First-principles data

1. ThTeF2 (Pmmn, orthorhombic), uniaxial strain ∥ [001]: -2.4%: GGA-PBEsol energy relative to the unstrained cell 2.587 meV/atom, uniaxial stress, positive in tension -1.828 GPa
2. BaZnO2 (P3121), -3.6% uniaxial strain along [0001], other dimensions held: GGA-PBEsol energy relative to the unstrained cell 9.184 meV/atom, uniaxial stress, positive in tension -5.101 GPa
3. cubic cadmium selenide (F-43m, cubic), +2.4% (110) biaxial strain, out-of-plane dimension fixed: GGA-PBEsol energy relative to the unstrained cell 11.12 meV/atom, mean in-plane stress, positive in tension 2.535 GPa
4. monoclinic gallium oxide, uniaxial strain ∥ [010]: -1%: GFN1-xTB (tight binding) energy relative to the unstrained cell 0.610 meV/atom, uniaxial stress, positive in tension -1.701 GPa